{"formula": "NbTi2Mo2S10", "sg": "Cm", "case": "sheet, 2 layers", "xc": "HSE03", "average DOS within approximately ±0.2 eV of the Fermi level [states/eV per atom]": 0.365}
{"formula": "triclinic silicon(IV) oxide", "sg": "P1, triclinic", "observed": "SiO2 (hexagonal, P3121): band gap 8.9 eV (direct)", "xc": "PBEsol", "calculated VBM–CBM gap [eV]": 5.76}
{"formula": "rhombohedral Mg2LaNi9", "sg": "R-3m, rhombohedral", "case": "neutral magnesium vacancy defect, 36 atoms per supercell, pure elements as reference", "xc": "HSE06", "remark": "doubtful: it includes the strain energy of another functional's geometry", "formation enthalpy [eV]": 2.47}
{"formula": "NiB4O7", "sg": "Cmcm", "case": "Ge substituting for B (site 2 of 2), 6.25% Ge", "xc": "r²SCAN", "total magnetization of the cell [Bohr magnetons]": 7, "largest single-site spin moment (m_max) [Bohr magnetons]": 1.576}
{"formula": "vacancy-ordered double perovskite Cs2TeBr6", "sg": "Fm-3m", "case": "neutral Cs vacancy, 36-atom cell, from the pure elements", "xc": "r²SCAN", "remark": "doubtful: the cell's symmetry or starting geometry may have kept it from a lower structure", "formation enthalpy [eV]": 5.13}
{"formula": "trigonal Ti2MnTe6", "sg": "P-3m1, trigonal", "case": "neutral manganese antisite on the titanium site, 36 atoms per supercell, pure elements as reference", "xc": "LDA", "remark": "doubtful: it includes the strain energy of another functional's geometry", "formation enthalpy [eV]": 2.06}
{"formula": "orthorhombic SrAg4", "sg": "Fmmm, orthorhombic", "xc": "MACE-MPA-0 (machine-learned potential)", "V/N [Å³/atom]": 24.3}
{"formula": "TiSn3S2Se6", "sg": "Cm", "case": "sheet, 2 layers", "xc": "HSE06+D3", "remark": "doubtful", "electron affinity (EA) [eV]": 5.68}
{"formula": "tetragonal In8P3Sb5", "sg": "P4mm, tetragonal", "xc": "mBEEF", "average DOS within approximately ±0.4 eV of the Fermi level [states/eV per atom]": 0.386}
{"formula": "Ba2HgSb2", "sg": "Cmc21", "case": "(100) surface, 7.3 Å film", "xc": "r²SCAN", "ionization potential (IP) [eV]": 3.78}
{"formula": "tetragonal BaAl2Sn2(100)", "sg": "P4/nmm, tetragonal", "case": "film 10.1 angstroms in thickness", "xc": "rev-vdW-DF2", "work function [eV]": 3.78}
{"formula": "SiC", "sg": "P3m1", "case": "Nb substituting for Si (site 3 of 5), 1 in 35", "xc": "r²SCAN", "unit cell dimension a [angstrom]": 3.091, "length of lattice vector c [angstrom]": 12.64, "⟨dNN⟩ (dopant site, 4-fold coordination) [angstrom]": 2.059, "ΔV_atom/V_atom [%]": 1.205}
{"formula": "rhombohedral Sc2In3N5(11-20)", "sg": "R3m, rhombohedral", "case": "film 3.5 angstroms in thickness", "xc": "PBEsol", "ionization potential (IP) [eV]": 4.47}
{"formula": "CoCuAl3", "sg": "R3m", "xc": "SevenNet-l3i5 (machine-learned potential)", "V/N [Å³/atom]": 14.0}
{"formula": "rhombohedral AlB3As4", "sg": "R3m, rhombohedral", "xc": "r2SCAN+D4", "calculated largest Eg near the Fermi energy [eV]": 0.319, "calculated energy gap between occupied and unoccupied states [eV]": 0.319}
{"formula": "orthorhombic LaCo2Pt3", "sg": "Cmmm, orthorhombic", "xc": "HSE12s", "calculated VBM–CBM gap [eV]": 0.00}